{"compound": "β-Si₃N₄(0001) with 6.0 NH₂/nm² and 6.0 NH/nm²", "system": "band of the antisymmetric Si-N stretch of N bonded to Hf and two Si (one mode per cell) at the reacting site before the step N-H* + N-HfCl3* → (N)2HfCl2* + HCl (earlier: HfCl4 binds at N-H and loses Cl as HCl), 1.5 nm² cell", "method": "DFT (PBEsol)", "average length of the bonds undergoing the stretching vibration [angstrom]": 1.708}
{"compound": "amorphous SiO₂ surface carrying 4.1 × 10¹⁴ OH/cm²", "system": "band of the Si-C stretch of CH2 bonded to C and Si (mixed with the skeletal bend at Si bonded to C, two Cl and O; symmetric Si-O stretch of O bonded to two Si; one mode per cell) at the reacting site after the step O-H* + Si(nPr)Cl3 → O-Si(nPr)Cl2* + HCl, 1.5 nm² cell", "method": "r2SCAN+rVV10", "remark": "one small patch, and a learned potential made the glass; the product may have lower forms", "average length of the bonds undergoing the stretching vibration [angstrom]": 1.839, "longitudinal Cartesian force constant between the bonded atoms [eV/Å²]": 15.9, "contrib. of named motion to band [%]": 40}
{"compound": "amorphous InGaZnO₄ surface carrying 6.9 × 10¹⁴ OH/cm²", "system": "band of the Ga-O stretch of O bonded to Ga and Si (mixed with the Si-O stretch of O bonded to Ga and Si; symmetric Si-C stretch of CH3 bonded to Si; one mode per cell) at the reacting site after the step O-H* + SiMe3(NMe2) → O-SiMe3* + HNMe2, 1.2 nm² cell", "method": "rev-vdW-DF2", "remark": "one small patch, and a learned potential made the glass; the product may have lower forms", "average length of the bonds undergoing the stretching vibration [angstrom]": 1.789}
{"compound": "amorphous HfO2 with 6.7 OH per nm²", "system": "band of the antisymmetric Hf-O stretch of OH bonded to two Hf (mixed with the bend of OH bonded to two Hf; the higher in wavenumber of 2 such; one mode per cell) at the reacting site before the step O-HfCl3* + H2O → O-HfCl2(OH)* + HCl (earlier: HfCl4 binds at O-H and loses Cl as HCl), 1.2 nm² cell", "method": "rev-vdW-DF2", "remark": "one small patch, and a learned potential made the glass", "average length of the bonds undergoing the stretching vibration [angstrom]": 2.093}
{"compound": "Mo(110)-(2×1)-O surface, 0.5 ML O in threefold hollows", "system": "band of the antisymmetric N-H stretch of NH2 bonded to Mo and N (one mode per cell) at the reacting site after the step N2H4 → NHNH2* + H* (N2H4 dissociates at a bond to H), 1.1 nm² cell", "method": "DFT (PBEsol)", "remark": "the product may have lower forms", "average length of the bonds undergoing the stretching vibration [angstrom]": 1.032}
{"compound": "otherwise H-terminated Si(001)-2×1", "system": "band of the antisymmetric B-H stretch of BH2 bonded to two Si (one mode per cell) at the reacting site after the step BH3(g) → BH2* + H* (at neighbouring atoms of two dimers in one row (bare Si and bare Si)), 2.4 nm² cell", "method": "DFT (PBEsol)", "remark": "the product may have lower forms", "average length of the bonds undergoing the stretching vibration [angstrom]": 1.206}